Computed values

When Ti substituting for Zr in Zr2Pd9Zn (P4/mmm) (1 in 4) is calculated with PBEsol, the density of electronic states g(E) within roughly 0.4 eV on either side of the Fermi level is 0.537 states/eV per atom.

When a (10-10)-oriented Ti2Al surface (P6_3/mmc, #194) (7.8-Å-thick slab) is calculated with PBEsol, the density of electronic states g(E) within roughly 0.2 eV on either side of the Fermi level is 1.711 states/eV per atom.